Simulation summary

Q: What does DFT (r2SCAN) give for Sc5Mg2Pd2In (space group P4/mbm)?
A: The absorption of a small sphere in water (400 to 700 nm) is 23 μm²/μm³ and the absorption of a small sphere in water (700 to 1350 nm) is 7.1 μm²/μm³.

Q: What does DFT (r2SCAN) give for LaNi2Zn10 (space group Fmmm)?
A: The plasma frequency is 4.26 eV, the rms Fermi velocity is 5.05 ×10⁵ m/s, the resistivity times mean free path is 14.9 ×10⁻¹⁶ Ω m², the lowest plasma frequency is 4.18 eV, the highest plasma frequency is 4.34 eV and the resistivity times mean free path along best axis is 14.3 ×10⁻¹⁶ Ω m².

Task: estimate the r2SCAN+U shifted to the HSE06 gap result for Ni4TiGeO8 (space group F-43m, No. 216).
Answer: onset of direct absorption at 10 per μm 4.80 eV, direct absorption at 589 nm 0.00 per μm and efficiency of an ideal solar cell 0.5 μm thick by direct absorption 0.0 %

Q: What does DFT (r2SCAN) give for Li3CuAl2O6 (space group C2/m, No. 12)?
A: The electron density of states mass is 11 m_e, the effective density of conduction states at 300 K is 9.5e+20 per cm³, the distance to the next conduction band of its spin is 0.02 eV, the hole mass is 6.6 m_e, the hole density of states mass is 15 m_e and the effective density of valence states at 300 K is 1.5e+21 per cm³.